Simulation summary

Calculations on monoclinic Ba₂AgAuZn [P2₁/m, No. 11] with r2SCAN yield an average QTAIM atomic volume of Ba of 33.3 Å^3, an average QTAIM atomic volume of Ag of 38.1 Å^3, an average QTAIM atomic volume of Au of 32.8 Å^3 and an average QTAIM atomic volume of Zn of 21.6 Å^3.
Calculations on monoclinic Li₃AtBr₂ [Cc, No. 9] with r2SCAN+rVV10 yield an average QTAIM atomic volume of Li of 4.0 Å^3, an average QTAIM atomic volume of At of 61.0 Å^3 and an average QTAIM atomic volume of Br of 46.8 Å^3.